With HISS, we obtain for germanium on the indium site with added hydrogen near the interface of a-HfO2 on a-In3GaZn2O8 (d_int = 3.3 Å (in a-In3GaZn2O8, from interface #1)) (remark: one site in one model; one charge is only metastable; the glass itself may hold the carrier; its depth differs with its charge; the same calculation in HSE06 missed its lab check) an E_t − E_v (+2/+1), a-In3GaZn2O8 of 3.71 eV. With HISS, we obtain for Al_In defect near the interface between amorphous Al2O3 and the amorphous In3GaZn2O8 beneath it (d_int = 0.1 Å (in a-Al2O3, from interface #1)) (remark: one site in one model; the same calculation in HSE06 missed its lab check) an E_t − E_v (+2/0), a-In3GaZn2O8 of 1.51 eV.